Calculated properties

transition-state theory on ωB97M-V//r2SCAN+rVV10 run on clean GaN(11-20) surface, reaction SiH4(g) → SiH3* + H* (dissociative adsorption; SiH3 goes to the N atom and H to the Ga atom) at two bonded surface atoms (bare Ga and bare N), 1.14 nm² supercell (remark: r2SCAN+rVV10 missed its lab check on barriers) finished: log10 of the gas-surface reaction rate in s⁻¹ per free site at a reactant gas pressure of 1 Torr and 700 °C = 2.6, log10 of the gas-surface reaction rate in s⁻¹ per free site at a reactant gas pressure of 1 Torr and 900 °C = 2.6, log10 of the gas-surface reaction rate in s⁻¹ per free site at a reactant gas pressure of 1 Torr and 1100 °C = 2.6, log₁₀ of the first-order rate constant for reaction from the adsorbed state, in s⁻¹, at 700 °C = 10.9, log₁₀ of the first-order rate constant for reaction from the adsorbed state, in s⁻¹, at 900 °C = 11.2, log₁₀ of the first-order rate constant for reaction from the adsorbed state, in s⁻¹, at 1100 °C = 11.5
r2SCAN+rVV10 run on uncovered (111) face of CoSi2 with a terminal silicon–cobalt–silicon trilayer, O atom (in C5MoO5; bonded to C; one of 5 alike) of reacted Mo(CO)6 (split into C5MoO5 (on Co and Si) and CO (on Co)), surface coverage 0.91 nm⁻² (remark: other products may be lower) finished: internuclear distance of the oxygen-carbon bond = 1.14 angstrom, vertical distance above the highest heavy atom of the adsorbate-free surface = 5.4 angstrom